ωB97M-V/SMD//B3LYP-D4 predicts that the third transition state in the aqueous cleavage of the Si-N bond of Si(OH)3-NHSi(OH)3 (a cluster model of silicon nitride) by water (3 further explicit waters, in pure water, associative path; at this point: Si-N breaks) has a Wiberg bond order between the central Si and the leaving N of 0.21, an IAO charge on the central Si atom of 1.89 e and an IAO atomic charge on the departing N atom of -1.00 e.
r2SCAN on r2SCAN+rVV10 geometries gives an O atom (bonded to C, and to 2 Mo of the surface) of intact adsorbed butanal on Mo(110), with half a layer of O in threefold hollows (2×1) (coverage 0.89 per nm²) an O Bader charge (ground state) of -1.09 e, a Bader atomic charge q(O) in the core-hole final state, hole charge counted of -0.72 e and an increase in the adsorbate's Bader electron population with the core hole (an overestimate of the charge transfer) of 0.68.
BEEF-vdW on rescaled rev-vdW-DF2 geometries predicts that N in place of one Ti atom 0.2 Å below the TiN(100) surface (structural relaxation displaces nitrogen from the site) (remark: the same calculation in rev-vdW-DF2 missed its lab check on pure metals; metastable, as the impurity lies over 1 eV lower away from the site) has an E_form(N_Ti) with respect to NH3(g) − 3/2 H2(g) and solid Ti of 6.50 eV.
B2GP-PLYP-D3(BJ)//ωB97X-D3(BJ) predicts that dissociative electron capture by gaseous NClBr to give NCl⁻ and atomic bromine (remark: not checked against measurements) has a minimum energy thermochemically required for the reaction at 0 K of 0.74 eV.
ωB97X-D3(BJ) gives the reactant complex of the gas-phase abstraction MoO2I2 + SiCl3 → MoO2I + SiCl3I (doublet) a molybdenum–iodine distance for the bond that the reaction cleaves of 2.64 angstrom, a Mayer bond order of the reaction's scissile Mo–I bond of 0.95, a r_Si–I (bond formed during the reaction) of 2.99 angstrom and a Mayer bond index of the Si-I bond that the reaction creates of 0.30.
ωB97M-V/SMD//B3LYP-D4 gives the fourth intermediate in the aqueous cleavage of the Si-O bond of SiF3-OSiH3 (a cluster model of SiO2) by NH2O⁻ (3 further explicit waters, etchant at 1 mol/L, associative path; at this point: adduct) a Wiberg bond order between the central Si and the leaving O of 0.53, an IAO charge on the central Si atom of 1.91 e and an IAO atomic charge on the departing O atom of -1.03 e.
r2SCAN predicts that an O vacancy capturing one H in amorphous Ga-Zn-O (Ga:Zn = 1:1) (q = 0, H–Zn = 1.63 and 1.64 Å, nearest O at 2.76 Å from H) (remark: a learned potential made the glass) has a H Bader charge of -0.42 e.
HSE06 on r2SCAN geometries gives an In atom (bonded to 6 O; 3.87 Å from the defect) at an O vacancy (charge +2; the missing O was bonded to 1 In, 1 Ga and 2 Zn; nearest metals Zn at 2.1 Å, Zn at 2.3 Å, In at 2.5 Å, Zn at 3.0 Å and Ga at 3.1 Å) in amorphous InGaZnO4 (cooled at 3 K/ps) (remark: such values missed their lab check, which had only other elements; a learned potential made the glass; includes a lasting rearrangement of the glass) a ¹¹⁵In quadrupole coupling C_Q (eQV_zz/h) of 224 MHz.
HSE06-D3(BJ)//r2SCAN+rVV10 gives the reaction N-H* + HfI4 → N-HfI3* + HI on non-crystalline Si3N4 with 4.3 surface NH2 and 4.3 surface NH per square nanometer (lateral cell area: 1.16 nm²) (remark: r2SCAN+rVV10 missed its lab check on barriers; its edge-sharing tetrahedra may be unusually reactive; one patch of a glass that a learned potential made; the slab has a lower form) a transition-state energy relative to the separated reactants of -1.82 eV.
r2SCAN-D4//PBE0-D3(BJ) predicts that the gas-phase reaction [Y(vinyl)3]2 → 2 Y(vinyl)3 (remark: not checked against measurements) has a ΔH_diss(298 K) of 201.6 kJ/mol.
ωB97M-V/C-PCM//B3LYP-D4 gives the aqueous cleavage of the Ti-O bond of Ti(OH)3-OTi(OH)3 (a cluster model of TiO2) by H2SO4 (3 further explicit waters, etchant at 1 mol/L, its parts already together, a path on which the metal first binds the new group) (remark: this method missed its lab check; the change with temperature is unreliable; a lower path may exist; the metal has fewer neighbors than in many solids, so may react far more easily than its film; the metal may hold too few waters; ωB97M-V's barriers on metals are below measured ones; forms with a further bridge, which can be much lower, were left out) a decadic logarithm of the Eyring–Polanyi rate per bond in s⁻¹ at 80 °C with the pre-formed etchant complex at 1 mol dm⁻³ of 5.2 and a decadic logarithm of the Eyring–Polanyi rate per bond in s⁻¹ at 160 °C with the pre-formed etchant complex at 1 mol dm⁻³ of 6.3.
HSE06 predicts that polar orthorhombic (Pca21) Hf0.5Zr0.5O2 with La on 6.25% of the cation sites, Si on 3.12% of the cation sites and compensating vacancies on 1.56% of the O sites (stress-free, one quasi-random Zr15Hf14La2SiO63 cell) has an orientationally averaged static dielectric constant, clamped cell of 24.4, an ε_aa(0) at fixed strain, a being the long axis of 20.6, a static dielectric constant along b at fixed strain of 25.9 and a static dielectric constant along the polar c axis at fixed strain of 26.8.
optB88-vdW//r2SCAN+rVV10 predicts that (dimethylamino)trimethylsilane adsorbed on W(110), with half a layer of O in threefold hollows (2×1) (1.13 nm² cell) (remark: not checked against measurements) has a non-dissociative adsorption energy (negative if bound) of -0.89 eV.
ωB97X-D3(BJ) gives gaseous Si(OH)(OEt)3⁺ (doublet, cation of: triethoxy(hydroxy)silane) a length of the shortest bond between central Si and ligand O of 1.593 angstrom, a longest Si(center)–O(ligand) distance of 1.781 angstrom, a smallest ∠(O–Si–O) of 101 degrees and a maximum bond angle θ(O-Si-O) of 120 degrees.
HSE06 on r2SCAN geometries gives a single interstitial Bi atom in a-Al2O3 (charge q = +1, E_F − E_VBM = E_g/2, mean of the per-cell minimum-energy sites) (remark: not checked against measurements; a learned potential made the glass) a solution energy with a gas-phase Bi atom as reference of 0.44 eV.
ωB97M-V//ωB97X-D3(BJ) predicts that loss of OH⁺ from gaseous Os(OH)3⁺ to leave neutral Os(OH)2 (remark: not checked against measurements; includes a large, rough spin-orbit shift; a ground state's spin is unsure) has a D(0 K) of 8.49 eV.